{"compound": "bare Cu(100)", "system": "surface Cu atom (bonded to 8 Cu, and to Al of the adsorbate; level with the adsorbate-free surface's top heavy atom; one of 3 alike) beside the adsorbed product of the step AlMe3 → AlMe2* + Me*, coverage 0.99 per nm²", "method": "r2SCAN ΔSCF on r2SCAN+rVV10 geometries", "remark": "its lab check passed, but had no case like this; the product may have lower forms", "core-level Cu 2p3/2 binding energy (from the Fermi level, calibrated to one measured line) [eV]": 932.76, "core-level Cu 2p3/2 binding-energy shift (relative to the substrate's own line) [eV]": -0.04, "initial-state part of the Cu 2p3/2 shift (relative to the substrate's own line) [eV]": -0.16, "final-state (screening) part of the Cu 2p3/2 shift (relative to the substrate's own line) [eV]": 0.12}